According to r2SCAN on HSE06 geometries, the arsenic–hydrogen complex (As_Si–H_i) in quartz (SiO2) in No. 154 (charge -1, spin 1/2, about C1 symmetry, nucleus: As with 3 O at 1.87 to 1.98 Å, part of the defect and with the most spin) (remark: this charge is never the stable one) has a CQ(⁷⁵As) of -270 MHz and a net unpaired spin inside the atomic Voronoi polyhedron of 0.667 electrons.

At the HSE06 level, the vacancy–vacancy complex (V_C–V_C) in 4H-SiC in No. 186 (on the quasi-cubic site of C and the quasi-cubic site of C, net spin 0 μB at charge 0 and 1 μB at charge -1) (remark: such energies were too low in their lab check) shows an Eem^vert (e⁻ capture, initial q = 0) of 0.34 eV, a vertical absorption energy for exciting an electron from the defect at charge -1 to the conduction band of 1.24 eV, a vertical emission energy for radiative hole capture at charge state -1 of 1.90 eV and a vertical absorption energy for exciting a valence band electron to the defect at charge 0 of 2.80 eV.

According to HSE06 ΔSCF on r2SCAN+rVV10 geometries, an O atom (in C2F3O2; bonded to C, and to Al of the surface) of reacted CF3COOH (split into C2F3O2 (on Al) and H (on O)) on amorphous Al2O3 with 7.2 OH groups/nm² (coverage 0.90 per nm²) (remark: its lab check passed, but had no case like this; one small patch, and a learned potential made the glass; the surface is metastable, as it has a lower form; other products may be lower) has an O 1s core-level binding energy (CLBE, from the surface's pre-adsorption vacuum level, aligned to one measured peak) of 537.90 eV and an oxygen 1s core-electron binding energy shift (ΔCEBE) from the same level in the substrate of 1.91 eV.

At the HSE06 on r2SCAN geometries level, an In atom (bonded to 6 O; 3.68 Å from the defect) at an O vacancy holding two H (charge +2; as one H on metal and a hydroxyl; the missing O was bonded to 2 Ga and 1 Zn; nearest metals Ga at 2.0 Å, Zn at 2.1 Å, Ga at 2.5 Å, Ga at 3.1 Å and In at 3.4 Å) in amorphous InGaZnO4 (remark: such values missed their lab check, which had only other elements; a learned potential made the glass) shows a C_Q (e²qQ/h) of ¹¹⁵In of 219 MHz.

According to rev-vdW-DF2, the decomposition of surface-bound SiOH to surface-bound OH and silicon adatom on Ru(10-15) (remark: this method missed its lab check) has a forward barrier Ea,fwd, referenced to the adsorbed reactant of 0.96 eV.

According to transition-state theory on RPBE, a single Ru adatom on Co(0001) with Ta in a quarter of its top layer (remark: not checked against measurements; the added element's arrangement is assumed) has an adatom hop rate per path along the easy diffusion direction at 25 °C of 13000 s⁻¹, an adatom hop rate per path along the easy diffusion direction at 100 °C of 560000 s⁻¹, an adatom hop rate per path along the easy diffusion direction at 250 °C of 4.3e+07 s⁻¹ and an adatom hop rate per path along the easy diffusion direction at 400 °C of 4.7e+08 s⁻¹.

According to r2SCAN, substitutional lanthanum on an tantalum site in a-TaN (mean over sites) (remark: a learned potential made the glass) has a Bader charge on the La atom of 1.47 e, a VB(La) of 17.1 Å3, a magnetic moment of the lanthanum atom, m(La) of 0.0 Bohr magnetons and a nearest-neighbor distance of La of 2.35 angstrom.

At the r2SCAN+rVV10 level, the reaction O-H* + MoCp2H2 → O-MoH(C5H5)2* + H2 (MoCp2H2 = bis(cyclopentadienyl)dihydridomolybdenum) on β-Si3N4(0001) surface terminated with 6.0 OH nm⁻² and 6.0 NH nm⁻² (1.50 nm² cell) (remark: the slab has a lower form) shows a d_Mo-O (new bond, product state) of 2.14 angstrom.

At the RPA+rSE@PBEsol//r2SCAN+rVV10 level, SiH3(NMe2) adsorbed on Si(100)-(2×1), with one OH and one H on each dimer, and every OH on the same side of the row (coverage 0.85 per nm², intact) (remark: not checked against measurements) shows an electronic adsorption energy ΔE_ads, exothermic negative of -0.65 eV.

At the r2SCAN+rVV10 level, an S atom (in CH3O3S; bonded to 3 O and C) of the adsorbed product of the step OH* + MeSO3H → O3SMe* + H2O on hydroxylated monoclinic HfO2(-111), with 2.3 terminal OH and 2.3 bridging OH per nm² (coverage 0.76 per nm²) (remark: the product may have lower forms) shows a shortest S–O bond length of 1.45 angstrom, a distance from S to its farthest bonded O neighbor of 1.50 angstrom, a d_S-C of 1.76 angstrom and a vertical distance above the highest heavy atom of the adsorbate-free surface of 0.9 angstrom.

At the optB88-vdW//rev-vdW-DF2 level, the BH2OH/Mo(111) adsorption system (remark: the same calculation in rev-vdW-DF2 missed its lab check on binding energies) shows a Gibbs free energy change on adsorption (harmonic) at 200 °C and 10 Pa of -0.53 eV, a Gibbs free energy change on adsorption (harmonic) at 300 °C and 10 Pa of -0.27 eV and a Gibbs free energy change on adsorption (harmonic) at 400 °C and 10 Pa of -0.01 eV.

At the transition-state theory on r2SCAN-D4//PBE0-D3(BJ) level, the gas-phase reaction Hf(MeCp)2Me(OMe) + H2O → Hf(MeCp)Me(OH)(OMe) + MeCpH (remark: not checked against measurements; the barrier from the reactants' complex may be much higher) shows a lg(k′/s⁻¹) at 200 °C and 100 Pa coreactant partial pressure, pseudo-first-order of -4.2, a lg(k′/s⁻¹) at 300 °C and 100 Pa coreactant partial pressure, pseudo-first-order of -3.1 and a lg(k′/s⁻¹) at 400 °C and 100 Pa coreactant partial pressure, pseudo-first-order of -2.3.

At the scalar-relativistic ωB97M-V level, a single gas-phase pair of neutral Co and Au atoms (lowest electronic state found, head-on collision, by centre-of-mass energy) (remark: not checked against measurements) shows a classical turning point at 1000 eV of 0.654 angstrom and a classical turning point at 3000 eV of 0.4784 angstrom.

At the HSE06-D3(BJ)//r2SCAN+rVV10 level, the etch step (*Ge)(*GeH)(*Si)Si(OH) + HF(g) + H2O(g) → (*Ge)(*GeH)(*Si)SiF + H2O(g) + H2O(g) (HF replacing OH, with H2O as the proton's relay) on Si0.5Ge0.5(100), with OH on each dimer's Si and H on its Ge, on alternate sides of the row (at the Si that starts bonded to O at 1.66, Si at 2.36, Ge at 2.40 and Ge at 2.47 Å, whose 1.66 Å bond breaks, 1.22 nm² cell) (remark: not checked against measurements; one random arrangement of the alloy) shows an E_coads (both molecules before reaction, negative when bound) of -1.22 eV, an E_rxn (non-interacting products minus non-interacting reactants) of -0.36 eV, an energy of reaction from infinitely separated reactants to surface-bound products prior to desorption of -1.07 eV and a ΔE_des for removal of both gas-phase products of 0.71 eV.

According to HSE06 on r2SCAN+rVV10 geometries, a free-standing (110) film of 8 cation layers cut from polar orthorhombic (Pca21) Hf0.5Zr0.5O2 (polar axis c, Hf and Zr in alternate planes, at +3% biaxial strain, bare) (remark: not checked against measurements) has a surface energy γ (mean of both faces, relative to the equally strained crystal) of 1.45 J/m^2, an energy above the unstrained bulk P21/c phase of 582.2 meV per cation, an E_bulk(parent crystal, same strain) − E_bulk(monoclinic P21/c, unstrained) of 141.8 meV per cation and a magnitude of the vacuum-level step across the film of 0.00 eV.

At the optB88-vdW//rev-vdW-DF2 level, Ir(CH2CHCH2)2 on the Si-terminated IrSi(011) surface (axes b < a < c) (remark: the same calculation in rev-vdW-DF2 missed its lab check) shows an E_form (ref. Ir(s), CH4(g), H2(g)) of 4.86 eV.

According to ωB97X-D3(BJ), gaseous CoOBr (name: bromooxocobalt) has a stockholder (Hirshfeld) charge on Co of 0.54 e, a stockholder (Hirshfeld) charge on O of -0.29 e, a stockholder (Hirshfeld) charge on Br of -0.25 e, a Hirshfeld spin population ρ_spin(Co) of 2.89, a Hirshfeld spin population ρ_spin(O) of 1.01 and a Hirshfeld spin population ρ_spin(Br) of 0.11.

According to ωB97M-V/C-PCM//B3LYP-D4, the cleavage of the Si–Ge bond by aqueous OH⁻ in the SiF3-GeH3 cluster model of SiGe (3 further explicit waters, etchant at 1 mol/L, associative path) (remark: this method missed its lab check; in ωB97M-V/SMD it lies below a neighboring minimum, so is no barrier from that side) has a Gibbs free energy of TS2 (2 H transfers) relative to the separated reactants at 25 °C of 9.3 kJ mol⁻¹ and a ΔG (separated reactants → TS5, H transfer, T = 25 °C) of -59.2 kJ mol⁻¹.

According to transition-state theory on optB88-vdW//r2SCAN+rVV10, the reaction HfCp(NMe2)3 → C11H22HfN3* + H* (by C-H scission; HfCp(NMe2)3 = (cyclopentadienyl)tris(dimethylamido)hafnium) at a full inhibitor layer of hexafluoroacetylacetone (enol) (bound by Hhfac → C5HO2F6* + ½ H2; 2.7 per nm²) on clean Cu(111) (1.48 nm² cell, gas at 10 Pa) (remark: not checked against measurements; an unconfirmed saddle; the inhibitors move aside, over an unknown barrier; with estimated vibrations) has an Arrhenius Ea of the reaction from the adsorbed state at 250 °C of 1.19 eV, a base-10 logarithm of the unimolecular rate constant from the adsorbed state in s⁻¹ at 250 °C of 1.2 and a log10 of the reaction probability per surface collision at 250 °C of -10.8.